DFT results

- anatase (TiO$_{2}$), nickel at the titanium position, charge +2, spin 1, about C2 symmetry, nucleus: Ti with 6 O at 1.87 to 2.37 Å, 2.37 Å from the atom with the most spin, mean of 2 alike: DD-PBE0 on HSE06 geometries (remark: not checked against measurements; a lower, rearranged state exists) C$_{Q}$(⁴⁷Ti) 32.6 MHz